Relaxed structures from a DFT study of SiH2(NHtBu)2 adsorbed on W(110), with half a layer of O in threefold hollows (2×1)

They can include metastable forms and reference structures, such as a clean host or a free molecule. Learned potentials proposed many of the starting structures, and made any amorphous part.

A slab (C8H22N2O12SiW96), relaxed in r2SCAN+rVV10 with the first 48 atoms held:
141
Lattice="13.7798 0 0 -3.9889 12.308 0 0 0 32" pbc="T T F"
W 4.714 0.513 5
W 11.604 0.513 5
W 0.363 1.538 5
W 7.253 1.538 5
W 2.901 2.564 5
W 9.791 2.564 5
W 5.439 3.59 5
W 12.329 3.59 5
W 1.088 4.615 5
W 7.978 4.615 5
W 3.626 5.641 5
W 10.516 5.641 5
W -0.725 6.667 5
W 6.165 6.667 5
W 1.813 7.692 5
W 8.703 7.692 5
W -2.538 8.718 5
W 4.351 8.718 5
W 0 9.744 5
W 6.89 9.744 5
W 2.538 10.77 5
W 9.428 10.77 5
W -1.813 11.795 5
W 5.077 11.795 5
W 0 0 7.235
W 6.89 0 7.235
W 2.538 1.026 7.235
W 9.428 1.026 7.235
W 5.077 2.051 7.235
W 11.967 2.051 7.235
W 0.725 3.077 7.235
W 7.615 3.077 7.235
W 3.264 4.103 7.235
W 10.154 4.103 7.235
W -1.088 5.128 7.235
W 5.802 5.128 7.235
W 1.45 6.154 7.235
W 8.34 6.154 7.235
W 3.989 7.18 7.235
W 10.879 7.18 7.235
W -0.363 8.205 7.235
W 6.527 8.205 7.235
W 2.176 9.231 7.235
W 9.066 9.231 7.235
W -2.176 10.257 7.235
W 4.714 10.257 7.235
W 0.363 11.282 7.235
W 7.253 11.282 7.235
W 4.697 0.522 9.452
W 11.587 0.513 9.46
W 0.349 1.544 9.499
W 7.239 1.544 9.498
W 2.884 2.57 9.454
W 9.772 2.566 9.458
W 5.426 3.598 9.497
W 12.317 3.591 9.494
W 1.072 4.62 9.455
W 7.959 4.619 9.461
W 3.613 5.649 9.499
W 10.504 5.643 9.495
W -0.739 6.67 9.459
W 6.147 6.671 9.46
W 1.788 7.704 9.51
W 8.695 7.699 9.5
W -2.549 8.724 9.468
W 4.333 8.721 9.459
W 6.877 9.749 9.5
W -0.011 9.756 9.505
W 2.52 10.773 9.457
W 9.412 10.771 9.459
W -1.827 11.802 9.501
W 5.064 11.8 9.498
W 6.771 0.044 11.659
W 13.667 0.039 11.665
W 2.575 1.017 11.701
W 9.455 1.004 11.711
W 4.965 2.098 11.655
W 11.848 2.089 11.662
W 0.761 3.06 11.707
W 7.64 3.057 11.71
W 3.148 4.146 11.662
W 10.03 4.135 11.658
W -1.064 5.091 11.693
W 5.827 5.114 11.715
W 1.333 6.187 11.664
W 8.215 6.192 11.662
W 10.885 7.149 11.694
W 4.013 7.164 11.713
W -0.483 8.2 11.716
W 6.405 8.247 11.665
W 2.194 9.213 11.712
W 9.087 9.208 11.707
W -2.308 10.299 11.67
W 4.589 10.298 11.66
W 0.395 11.256 11.699
W 7.281 11.263 11.711
O 0.914 1.347 12.85
O 7.801 1.338 12.858
O -0.895 3.382 12.855
O 5.982 3.395 12.858
O 4.165 5.445 12.863
O 11.076 5.421 12.852
O 2.366 7.495 12.872
O 9.253 7.489 12.86
O 7.439 9.544 12.863
O 0.587 9.582 12.905
O -1.228 11.638 12.857
O 5.623 11.592 12.855
H -1.436 7.724 13.297
H 9.66 11.456 14.445
H 1.079 5.497 14.454
H -1.474 10.451 14.486
Si -1.35 8.153 14.834
N -2.086 9.698 14.79
H 0.948 8.47 14.929
H 9.075 9.085 15.009
H -0.515 5.296 15.202
H -2.717 12.254 15.168
C 0.544 5.476 15.409
H -2.252 7.14 15.401
H 2.761 7.07 15.397
N 0.225 7.946 15.408
C -3.539 11.563 15.368
C -3.034 10.202 15.83
H 0.923 4.626 15.981
C 9.562 9.249 15.972
H 9.591 12.005 16.125
C 0.759 6.787 16.169
C 2.253 7.026 16.363
H 9.86 8.281 16.376
H 8.831 9.683 16.656
H 2.695 6.215 16.944
H 2.425 7.964 16.896
H -1.451 11.022 17.072
C -2.303 10.345 17.168
H -1.016 6.564 17.409
C 0.059 6.72 17.527
H -1.929 9.377 17.51
H -2.974 10.74 17.934
H 0.452 5.891 18.116
H 0.216 7.648 18.079

A slab (C8H22N2O12SiW96), relaxed in r2SCAN+rVV10 with the first 48 atoms held:
141
Lattice="13.7798 0 0 -3.9889 12.308 0 0 0 32" pbc="T T F"
W 4.714 0.513 5
W 11.604 0.513 5
W 0.363 1.538 5
W 7.253 1.538 5
W 2.901 2.564 5
W 9.791 2.564 5
W 5.439 3.59 5
W 12.329 3.59 5
W 1.088 4.615 5
W 7.978 4.615 5
W 3.626 5.641 5
W 10.516 5.641 5
W -0.725 6.667 5
W 6.165 6.667 5
W 1.813 7.692 5
W 8.703 7.692 5
W -2.538 8.718 5
W 4.351 8.718 5
W 0 9.744 5
W 6.89 9.744 5
W 2.538 10.77 5
W 9.428 10.77 5
W -1.813 11.795 5
W 5.077 11.795 5
W 0 0 7.235
W 6.89 0 7.235
W 2.538 1.026 7.235
W 9.428 1.026 7.235
W 5.077 2.051 7.235
W 11.967 2.051 7.235
W 0.725 3.077 7.235
W 7.615 3.077 7.235
W 3.264 4.103 7.235
W 10.154 4.103 7.235
W -1.088 5.128 7.235
W 5.802 5.128 7.235
W 1.45 6.154 7.235
W 8.34 6.154 7.235
W 3.989 7.18 7.235
W 10.879 7.18 7.235
W -0.363 8.205 7.235
W 6.527 8.205 7.235
W 2.176 9.231 7.235
W 9.066 9.231 7.235
W -2.176 10.257 7.235
W 4.714 10.257 7.235
W 0.363 11.282 7.235
W 7.253 11.282 7.235
W 4.697 0.523 9.452
W 11.587 0.513 9.459
W 0.35 1.544 9.498
W 7.239 1.544 9.497
W 2.884 2.57 9.454
W 9.772 2.566 9.458
W 5.426 3.598 9.497
W 12.317 3.591 9.494
W 1.072 4.62 9.455
W 7.959 4.619 9.46
W 3.613 5.649 9.499
W 10.504 5.643 9.495
W -0.739 6.67 9.459
W 6.147 6.67 9.46
W 1.788 7.704 9.509
W 8.695 7.699 9.5
W -2.549 8.724 9.47
W 4.333 8.721 9.459
W 6.877 9.749 9.5
W -0.011 9.757 9.505
W 2.52 10.773 9.456
W 9.413 10.771 9.46
W -1.827 11.802 9.503
W 5.064 11.8 9.498
W 6.771 0.044 11.659
W 13.667 0.039 11.663
W 2.575 1.018 11.701
W 9.456 1.004 11.711
W 4.965 2.099 11.655
W 11.849 2.089 11.663
W 0.761 3.059 11.707
W 7.64 3.057 11.71
W 3.148 4.146 11.662
W 10.03 4.134 11.658
W -1.063 5.09 11.693
W 5.827 5.114 11.715
W 1.333 6.187 11.664
W 8.214 6.191 11.661
W 10.884 7.147 11.693
W 4.013 7.164 11.712
W -0.484 8.196 11.718
W 6.405 8.246 11.664
W 2.195 9.213 11.711
W 9.087 9.208 11.709
W -2.307 10.296 11.679
W 4.589 10.299 11.66
W 0.395 11.256 11.698
W 7.282 11.263 11.712
O 0.914 1.346 12.85
O 7.801 1.338 12.858
O -0.896 3.381 12.855
O 5.982 3.395 12.858
O 4.165 5.445 12.863
O 11.077 5.423 12.852
O 2.367 7.495 12.871
O 9.253 7.487 12.859
O 7.434 9.543 12.861
O 0.588 9.585 12.905
O -1.225 11.643 12.857
O 5.623 11.592 12.855
H -1.386 7.694 13.315
H 1.165 5.524 14.484
H -1.434 10.454 14.486
H 9.869 11.632 14.521
Si -1.288 8.158 14.837
N -2.045 9.694 14.774
H 1.004 8.5 14.922
H 9.031 9.337 14.853
H -0.423 5.319 15.244
C 0.635 5.511 15.442
H -2.18 7.149 15.432
H 2.834 7.134 15.394
N 0.29 7.978 15.414
H -2.503 12.249 15.391
C -3.381 11.604 15.477
C 9.528 9.303 15.823
C -2.998 10.171 15.825
H 1.025 4.672 16.024
H 9.749 8.26 16.055
C 0.842 6.833 16.185
H 9.739 12.015 16.242
C 2.335 7.09 16.365
H 8.829 9.672 16.577
H 2.789 6.285 16.944
H 2.502 8.031 16.892
C -2.324 10.129 17.2
H -1.411 10.729 17.202
H -0.919 6.596 17.443
C 0.154 6.775 17.549
H -2.057 9.103 17.471
H -2.995 10.515 17.97
H 0.568 5.961 18.147
H 0.298 7.713 18.086

A slab (C8H22N2O12SiW96), relaxed in r2SCAN+rVV10 with the first 48 atoms held:
141
Lattice="13.7798 0 0 -3.9889 12.308 0 0 0 32" pbc="T T F"
W 4.714 0.513 5
W 11.604 0.513 5
W 0.363 1.538 5
W 7.253 1.538 5
W 2.901 2.564 5
W 9.791 2.564 5
W 5.439 3.59 5
W 12.329 3.59 5
W 1.088 4.615 5
W 7.978 4.615 5
W 3.626 5.641 5
W 10.516 5.641 5
W -0.725 6.667 5
W 6.165 6.667 5
W 1.813 7.692 5
W 8.703 7.692 5
W -2.538 8.718 5
W 4.351 8.718 5
W 0 9.744 5
W 6.89 9.744 5
W 2.538 10.77 5
W 9.428 10.77 5
W -1.813 11.795 5
W 5.077 11.795 5
W 0 0 7.235
W 6.89 0 7.235
W 2.538 1.026 7.235
W 9.428 1.026 7.235
W 5.077 2.051 7.235
W 11.967 2.051 7.235
W 0.725 3.077 7.235
W 7.615 3.077 7.235
W 3.264 4.103 7.235
W 10.154 4.103 7.235
W -1.088 5.128 7.235
W 5.802 5.128 7.235
W 1.45 6.154 7.235
W 8.34 6.154 7.235
W 3.989 7.18 7.235
W 10.879 7.18 7.235
W -0.363 8.205 7.235
W 6.527 8.205 7.235
W 2.176 9.231 7.235
W 9.066 9.231 7.235
W -2.176 10.257 7.235
W 4.714 10.257 7.235
W 0.363 11.282 7.235
W 7.253 11.282 7.235
W 4.696 0.515 9.455
W 11.586 0.516 9.457
W 0.349 1.543 9.498
W 7.238 1.547 9.497
W 2.882 2.566 9.459
W 9.773 2.576 9.452
W 5.426 3.595 9.499
W 12.316 3.595 9.498
W 1.069 4.62 9.46
W 7.96 4.619 9.458
W 3.614 5.645 9.498
W 10.502 5.649 9.499
W -0.745 6.67 9.46
W 6.148 6.671 9.457
W 1.803 7.697 9.498
W 8.688 7.699 9.501
W -2.555 8.722 9.459
W 4.338 8.722 9.464
W -0.01 9.751 9.498
W 6.866 9.755 9.509
W 2.532 10.773 9.465
W 9.412 10.77 9.458
W -1.826 11.8 9.499
W 5.069 11.809 9.498
W 6.771 0.051 11.646
W 13.659 0.041 11.658
W 2.567 1.006 11.712
W 9.46 1.002 11.697
W 4.961 2.091 11.662
W 11.851 2.098 11.656
W 0.754 3.056 11.713
W 7.646 3.058 11.71
W 3.143 4.139 11.662
W 10.037 4.145 11.658
W -1.062 5.109 11.712
W 5.834 5.106 11.707
W 1.325 6.188 11.662
W 8.225 6.191 11.664
W 4.015 7.151 11.704
W 10.905 7.161 11.714
W -0.49 8.241 11.659
W 6.41 8.243 11.664
W 2.181 9.199 11.694
W 9.098 9.211 11.71
W 4.586 10.25 11.741
W -2.293 10.299 11.665
W 0.389 11.266 11.705
W 7.28 11.263 11.71
O 0.909 1.337 12.856
O 7.808 1.339 12.852
O -0.903 3.39 12.857
O 5.983 3.386 12.858
O 4.176 5.431 12.856
O 11.059 5.442 12.858
O 2.369 7.489 12.867
O 9.242 7.489 12.861
O 0.548 9.542 12.855
O 7.455 9.54 12.861
O -1.266 11.596 12.86
O 5.682 11.665 12.88
H 3.895 9.882 13.492
H 1.841 11.642 14.307
H 6.292 6.141 14.536
H 3.574 7.567 14.681
Si 4.606 9.678 14.913
H 6.024 10.061 14.925
N 4.38 8.007 15.105
H 1.692 9.263 15.122
H 7.052 7.598 15.191
C 1.776 11.997 15.342
H 6.287 0.648 15.395
H 4.059 5.371 15.359
C 6.454 6.72 15.449
H 0.72 12.157 15.572
N 3.828 10.783 15.944
H 7.028 6.105 16.146
C 5.108 7.13 16.055
C 1.671 9.634 16.149
H 4.345 11.649 16.053
C 4.247 5.894 16.299
C 2.405 10.965 16.282
H 0.622 9.767 16.418
H 3.289 6.174 16.745
H 2.108 8.879 16.804
H 4.754 5.207 16.978
H 5.969 8.754 17.229
C 5.347 7.866 17.375
C 2.322 11.463 17.725
H 6.849 0.099 17.839
H 4.402 8.183 17.82
H 1.282 11.63 18.014
H 5.865 7.213 18.08
H 2.763 10.733 18.405

A slab (C8H22N2O12SiW96), relaxed in r2SCAN+rVV10 with the first 48 atoms held:
141
Lattice="13.7798 0 0 -3.9889 12.308 0 0 0 32" pbc="T T F"
W 4.714 0.513 5
W 11.604 0.513 5
W 0.363 1.538 5
W 7.253 1.538 5
W 2.901 2.564 5
W 9.791 2.564 5
W 5.439 3.59 5
W 12.329 3.59 5
W 1.088 4.615 5
W 7.978 4.615 5
W 3.626 5.641 5
W 10.516 5.641 5
W -0.725 6.667 5
W 6.165 6.667 5
W 1.813 7.692 5
W 8.703 7.692 5
W -2.538 8.718 5
W 4.351 8.718 5
W 0 9.744 5
W 6.89 9.744 5
W 2.538 10.77 5
W 9.428 10.77 5
W -1.813 11.795 5
W 5.077 11.795 5
W 0 0 7.235
W 6.89 0 7.235
W 2.538 1.026 7.235
W 9.428 1.026 7.235
W 5.077 2.051 7.235
W 11.967 2.051 7.235
W 0.725 3.077 7.235
W 7.615 3.077 7.235
W 3.264 4.103 7.235
W 10.154 4.103 7.235
W -1.088 5.128 7.235
W 5.802 5.128 7.235
W 1.45 6.154 7.235
W 8.34 6.154 7.235
W 3.989 7.18 7.235
W 10.879 7.18 7.235
W -0.363 8.205 7.235
W 6.527 8.205 7.235
W 2.176 9.231 7.235
W 9.066 9.231 7.235
W -2.176 10.257 7.235
W 4.714 10.257 7.235
W 0.363 11.282 7.235
W 7.253 11.282 7.235
W 4.707 0.516 9.465
W 11.587 0.513 9.458
W 0.35 1.543 9.499
W 7.244 1.552 9.497
W 2.883 2.566 9.456
W 9.772 2.568 9.456
W 5.425 3.598 9.498
W 12.316 3.594 9.498
W 1.069 4.616 9.458
W 7.959 4.628 9.451
W 3.613 5.646 9.499
W 10.502 5.647 9.498
W -0.745 6.671 9.46
W 6.146 6.671 9.458
W 1.801 7.696 9.496
W 8.688 7.7 9.499
W -2.558 8.721 9.46
W 4.335 8.722 9.458
W -0.011 9.748 9.498
W 6.873 9.751 9.503
W 2.525 10.774 9.464
W 9.411 10.773 9.459
W -1.824 11.802 9.498
W 5.054 11.805 9.511
W 13.662 0.042 11.665
W 2.564 1.009 11.706
W 9.457 1.006 11.707
W 4.959 2.099 11.65
W 11.846 2.092 11.659
W 0.753 3.057 11.712
W 7.646 3.057 11.695
W 3.146 4.141 11.662
W 10.038 4.15 11.655
W -1.06 5.107 11.713
W 5.83 5.109 11.711
W 1.329 6.186 11.66
W 8.222 6.197 11.658
W 4.019 7.158 11.71
W 10.904 7.16 11.712
W -0.49 8.241 11.662
W 6.411 8.243 11.665
W 2.199 9.2 11.696
W 9.091 9.212 11.715
W -2.302 10.292 11.66
W 4.595 10.29 11.672
W 0.368 11.249 11.694
W 7.285 11.262 11.711
W 2.77 12.302 11.737
O 2.351 7.483 12.848
O 0.908 1.338 12.86
O 7.855 1.415 12.869
O -0.906 3.388 12.856
O 5.992 3.39 12.852
O 4.167 5.437 12.858
O 11.062 5.441 12.857
O 9.246 7.494 12.859
O 0.567 9.542 12.868
O 7.429 9.54 12.864
O -1.267 11.592 12.855
O 5.643 11.594 12.863
H 2.185 11.883 13.542
H 4.131 1.182 14.363
H 4.712 7.935 14.613
H 2.174 9.481 14.701
Si 2.944 11.695 14.924
H 4.282 12.286 14.915
N 2.995 9.988 15.018
H 0.112 11.018 14.99
H 3.166 7.307 15.194
C 3.964 1.437 15.415
C 4.068 7.842 15.493
H 5.634 10.119 15.491
H 2.885 1.507 15.574
H 4.409 2.419 15.593
C -0.021 11.319 16.032
N 6.048 0.305 16.054
C 3.738 9.222 16.054
H 4.595 7.246 16.24
H -1.096 11.366 16.212
C 4.597 0.371 16.314
H 6.494 1.192 16.263
C 5.037 9.95 16.391
H 0.407 10.551 16.677
H 4.852 10.912 16.874
H 1.945 8.553 17.079
H 5.621 9.341 17.083
C 2.877 9.075 17.312
H 2.63 10.056 17.723
C 4.392 0.744 17.782
H 3.328 0.827 18.012
H 4.862 1.705 18.006
H 3.405 8.5 18.076
H 0.844 12.295 18.433

A slab (C8H22N2O12SiW96), relaxed in r2SCAN+rVV10 with the first 48 atoms held:
141
Lattice="13.7798 0 0 -3.9889 12.308 0 0 0 32" pbc="T T F"
W 4.714 0.513 5
W 11.604 0.513 5
W 0.363 1.538 5
W 7.253 1.538 5
W 2.901 2.564 5
W 9.791 2.564 5
W 5.439 3.59 5
W 12.329 3.59 5
W 1.088 4.615 5
W 7.978 4.615 5
W 3.626 5.641 5
W 10.516 5.641 5
W -0.725 6.667 5
W 6.165 6.667 5
W 1.813 7.692 5
W 8.703 7.692 5
W -2.538 8.718 5
W 4.351 8.718 5
W 0 9.744 5
W 6.89 9.744 5
W 2.538 10.77 5
W 9.428 10.77 5
W -1.813 11.795 5
W 5.077 11.795 5
W 0 0 7.235
W 6.89 0 7.235
W 2.538 1.026 7.235
W 9.428 1.026 7.235
W 5.077 2.051 7.235
W 11.967 2.051 7.235
W 0.725 3.077 7.235
W 7.615 3.077 7.235
W 3.264 4.103 7.235
W 10.154 4.103 7.235
W -1.088 5.128 7.235
W 5.802 5.128 7.235
W 1.45 6.154 7.235
W 8.34 6.154 7.235
W 3.989 7.18 7.235
W 10.879 7.18 7.235
W -0.363 8.205 7.235
W 6.527 8.205 7.235
W 2.176 9.231 7.235
W 9.066 9.231 7.235
W -2.176 10.257 7.235
W 4.714 10.257 7.235
W 0.363 11.282 7.235
W 7.253 11.282 7.235
W 4.694 0.53 9.448
W 2.521 10.784 9.448
W 11.585 0.516 9.463
W 0.349 1.542 9.498
W 7.236 1.547 9.495
W 2.881 2.57 9.453
W 9.769 2.565 9.456
W 5.421 3.599 9.495
W 12.315 3.589 9.488
W 1.076 4.633 9.481
W 7.96 4.62 9.459
W 10.505 5.65 9.491
W 3.595 5.654 9.51
W -0.714 6.671 9.476
W 6.147 6.668 9.453
W 1.796 7.707 9.525
W 8.689 7.698 9.494
W -2.543 8.726 9.466
W 4.336 8.723 9.451
W 6.877 9.748 9.496
W -0.003 9.767 9.489
W 9.41 10.771 9.458
W -1.826 11.805 9.497
W 5.065 11.801 9.495
W 6.774 0.048 11.646
W 10.019 4.132 11.65
W 13.665 0.032 11.668
W 2.57 0.994 11.704
W 9.456 1.007 11.714
W 4.959 2.088 11.658
W 11.835 2.095 11.664
W 0.748 3.041 11.691
W 7.636 3.053 11.71
W 3.147 4.124 11.651
W -1.11 5.063 11.657
W 5.829 5.109 11.7
W 8.204 6.202 11.662
W 10.867 7.134 11.684
W 4.015 7.162 11.697
W 6.398 8.244 11.66
W 2.209 9.209 11.698
W 9.073 9.214 11.703
W -2.307 10.303 11.663
W 4.599 10.306 11.652
W 0.391 11.256 11.682
W 7.278 11.266 11.716
W -0.465 8.185 11.753
W 1.297 6.156 11.906
O 4.194 5.436 12.845
H -1.841 8.748 12.81
O 0.902 1.323 12.85
O 7.796 1.337 12.854
O -0.878 3.376 12.871
O 5.977 3.387 12.855
O 11.068 5.408 12.861
O 9.251 7.496 12.863
O 2.498 7.598 12.928
O 7.421 9.54 12.857
O 0.653 9.661 12.88
O -1.25 11.608 12.853
O 5.613 11.594 12.856
H 0.219 4.907 14.103
N 0.882 5.681 14.179
Si -0.112 7.199 14.212
H 3.035 3.879 14.262
H 10.717 9.28 14.601
H 11.54 6.312 14.673
H 3.593 6.279 14.816
H 1.518 3.157 14.852
H 0.675 8.192 14.97
C 2.313 3.872 15.083
N -1.575 6.953 15.086
H -1.43 9.711 15.146
C 1.756 5.261 15.365
H 9.571 7.248 15.437
C -2.389 9.292 15.463
C 2.878 6.252 15.633
H 2.492 7.258 15.799
H 2.847 3.505 15.962
C -2.229 7.883 16.044
H -2.82 9.964 16.208
C 10.171 7.304 16.349
H -0.009 4.519 16.41
H 3.401 5.936 16.538
C 0.847 5.173 16.592
H 10.262 6.302 16.774
H 0.471 6.154 16.872
H 9.644 7.935 17.066
H -0.405 8.338 17.143
C -1.414 7.966 17.335
H 1.415 4.771 17.433
H -1.342 6.986 17.808
H -1.894 8.652 18.037

A slab (C8H22N2O12SiW96), relaxed in r2SCAN+rVV10 with the first 48 atoms held:
141
Lattice="13.7798 0 0 -3.9889 12.308 0 0 0 32" pbc="T T F"
W 4.714 0.513 5
W 11.604 0.513 5
W 0.363 1.538 5
W 7.253 1.538 5
W 2.901 2.564 5
W 9.791 2.564 5
W 5.439 3.59 5
W 12.329 3.59 5
W 1.088 4.615 5
W 7.978 4.615 5
W 3.626 5.641 5
W 10.516 5.641 5
W -0.725 6.667 5
W 6.165 6.667 5
W 1.813 7.692 5
W 8.703 7.692 5
W -2.538 8.718 5
W 4.351 8.718 5
W 0 9.744 5
W 6.89 9.744 5
W 2.538 10.77 5
W 9.428 10.77 5
W -1.813 11.795 5
W 5.077 11.795 5
W 0 0 7.235
W 6.89 0 7.235
W 2.538 1.026 7.235
W 9.428 1.026 7.235
W 5.077 2.051 7.235
W 11.967 2.051 7.235
W 0.725 3.077 7.235
W 7.615 3.077 7.235
W 3.264 4.103 7.235
W 10.154 4.103 7.235
W -1.088 5.128 7.235
W 5.802 5.128 7.235
W 1.45 6.154 7.235
W 8.34 6.154 7.235
W 3.989 7.18 7.235
W 10.879 7.18 7.235
W -0.363 8.205 7.235
W 6.527 8.205 7.235
W 2.176 9.231 7.235
W 9.066 9.231 7.235
W -2.176 10.257 7.235
W 4.714 10.257 7.235
W 0.363 11.282 7.235
W 7.253 11.282 7.235
W 4.699 0.516 9.455
W 11.589 0.521 9.474
W 0.35 1.547 9.506
W 7.238 1.545 9.496
W 2.883 2.569 9.455
W 9.773 2.569 9.458
W 5.427 3.596 9.498
W 12.316 3.592 9.516
W 1.067 4.621 9.457
W 7.961 4.62 9.463
W 3.612 5.645 9.498
W 10.502 5.65 9.497
W -0.743 6.674 9.452
W 6.146 6.67 9.458
W 1.799 7.699 9.498
W 8.689 7.699 9.501
W -2.555 8.723 9.46
W 4.332 8.722 9.46
W -0.012 9.75 9.497
W 6.878 9.749 9.494
W 2.52 10.773 9.459
W 9.414 10.772 9.46
W -1.829 11.801 9.499
W 5.061 11.8 9.494
W 6.76 0.046 11.661
W 13.669 0.026 11.675
W 2.557 1.01 11.701
W 9.428 1.002 11.697
W 4.957 2.096 11.661
W 11.79 2.083 11.691
W 0.754 3.062 11.706
W 7.639 3.07 11.711
W 3.13 4.148 11.659
W 10.046 4.147 11.657
W -1.071 5.131 11.69
W 5.828 5.112 11.715
W 1.329 6.204 11.663
W 8.213 6.205 11.669
W 4.015 7.158 11.712
W 10.91 7.162 11.714
W -0.475 8.248 11.666
W 6.406 8.253 11.656
W 2.202 9.215 11.709
W 9.096 9.211 11.716
W -2.294 10.304 11.664
W 4.59 10.306 11.663
W 7.254 11.237 11.702
W 0.39 11.267 11.708
H 12.245 0.413 12.805
O 0.953 1.347 12.871
O 7.792 1.344 12.86
O 5.973 3.389 12.859
O 4.168 5.437 12.857
O 11.071 5.45 12.866
O 2.364 7.499 12.861
O 9.252 7.491 12.858
O 0.539 9.547 12.856
O 7.447 9.52 12.87
O -1.257 11.601 12.858
O 5.622 11.597 12.869
O -0.807 3.462 13.047
H 10.71 2.68 14.362
H 2.929 3.054 14.379
Si -0.92 3.402 14.763
H 1.597 5.164 14.79
H 9.403 0.682 14.94
N 11.511 2.355 14.898
H -1.116 4.809 15.146
H 7.69 11.97 15.116
H 0.651 1.803 15.281
N 0.47 2.78 15.479
C 2.906 2.829 15.45
H 2.928 1.741 15.562
H 9.007 2.165 15.83
C 9.582 1.235 15.863
H 3.811 3.241 15.901
C 1.636 4.932 15.86
C 11.847 0.206 16.048
C 11.069 1.522 16.048
C 1.653 3.424 16.092
H 12.918 0.382 16.164
H 2.551 5.373 16.258
H 0.788 5.41 16.351
H 9.208 0.635 16.694
H 7.532 11.881 16.876
C 11.291 2.268 17.366
H 10.739 3.21 17.37
H 12.351 2.481 17.517
C 1.656 3.131 17.595
H 1.648 2.054 17.775
H 0.773 3.564 18.068
H 2.544 3.551 18.071
H 10.945 1.663 18.207

A slab (C8H22N2O12SiW96), relaxed in r2SCAN+rVV10 with the first 48 atoms held:
141
Lattice="13.7798 0 0 -3.9889 12.308 0 0 0 32" pbc="T T F"
W 4.714 0.513 5
W 11.604 0.513 5
W 0.363 1.538 5
W 7.253 1.538 5
W 2.901 2.564 5
W 9.791 2.564 5
W 5.439 3.59 5
W 12.329 3.59 5
W 1.088 4.615 5
W 7.978 4.615 5
W 3.626 5.641 5
W 10.516 5.641 5
W -0.725 6.667 5
W 6.165 6.667 5
W 1.813 7.692 5
W 8.703 7.692 5
W -2.538 8.718 5
W 4.351 8.718 5
W 0 9.744 5
W 6.89 9.744 5
W 2.538 10.77 5
W 9.428 10.77 5
W -1.813 11.795 5
W 5.077 11.795 5
W 0 0 7.235
W 6.89 0 7.235
W 2.538 1.026 7.235
W 9.428 1.026 7.235
W 5.077 2.051 7.235
W 11.967 2.051 7.235
W 0.725 3.077 7.235
W 7.615 3.077 7.235
W 3.264 4.103 7.235
W 10.154 4.103 7.235
W -1.088 5.128 7.235
W 5.802 5.128 7.235
W 1.45 6.154 7.235
W 8.34 6.154 7.235
W 3.989 7.18 7.235
W 10.879 7.18 7.235
W -0.363 8.205 7.235
W 6.527 8.205 7.235
W 2.176 9.231 7.235
W 9.066 9.231 7.235
W -2.176 10.257 7.235
W 4.714 10.257 7.235
W 0.363 11.282 7.235
W 7.253 11.282 7.235
W 4.696 0.518 9.456
W 11.586 0.516 9.457
W 0.349 1.545 9.5
W 7.238 1.544 9.498
W 2.885 2.571 9.456
W 9.772 2.567 9.46
W 5.428 3.596 9.496
W 12.318 3.594 9.495
W 1.074 4.619 9.46
W 7.96 4.62 9.458
W 3.61 5.648 9.5
W 10.499 5.645 9.494
W -0.742 6.67 9.466
W 6.149 6.67 9.457
W 1.801 7.701 9.507
W 8.69 7.699 9.495
W -2.558 8.725 9.457
W 4.332 8.723 9.459
W -0.01 9.749 9.508
W 6.877 9.751 9.5
W 2.519 10.773 9.46
W 9.414 10.774 9.464
W -1.828 11.8 9.501
W 5.063 11.799 9.498
W 6.761 0.041 11.667
W 13.654 0.05 11.667
W 2.574 1.016 11.706
W 9.452 1.003 11.711
W 4.966 2.099 11.663
W 11.847 2.097 11.657
W 0.756 3.058 11.714
W 7.643 3.062 11.708
W 3.147 4.154 11.662
W 10.03 4.151 11.663
W -1.085 5.082 11.699
W 5.832 5.113 11.708
W 1.341 6.184 11.676
W 8.214 6.2 11.662
W 4.009 7.165 11.709
W 10.885 7.161 11.696
W -0.534 8.25 11.659
W 6.406 8.25 11.664
W 2.201 9.213 11.721
W 9.087 9.222 11.707
W -2.286 10.29 11.676
W 4.581 10.302 11.661
W 0.375 11.262 11.689
W 7.281 11.267 11.715
H -0.104 6.611 12.789
O 0.917 1.339 12.855
O 7.803 1.349 12.857
O -0.895 3.365 12.867
O 5.983 3.393 12.857
O 4.184 5.446 12.858
O 11.062 5.446 12.863
O 2.404 7.503 12.876
O 9.247 7.499 12.859
O 7.427 9.544 12.859
O -1.25 11.642 12.864
O 5.62 11.59 12.857
O 0.618 9.527 13.078
H 3.313 11.482 14.464
H 0.866 12.179 14.549
H -1.464 10.58 14.6
Si 0.378 9.169 14.743
H 9.861 9.593 14.706
H 11.043 7.397 14.883
H 0.531 7.714 14.883
N -1.252 9.645 14.93
C 3.343 11.536 15.555
C 0.936 12.193 15.642
N 1.601 9.831 15.707
C 10.242 9.884 15.689
H -3.427 10.973 15.707
H 7.645 0.235 15.835
H 5.214 0.896 15.933
C -2.384 7.68 15.876
H 2.332 9.164 15.922
H 4.103 10.829 15.9
C -2.206 9.195 15.971
H -1.449 7.151 16.074
C 1.973 11.192 16.138
H -0.052 11.986 16.059
H 9.497 9.605 16.436
H 10.66 7.344 16.608
C -1.712 9.577 17.371
H -1.591 10.659 17.455
H -0.747 9.108 17.582
C 2.035 11.227 17.667
H 2.757 10.495 18.037
H 2.343 12.213 18.018
H -2.424 9.252 18.132
H 1.059 10.991 18.094
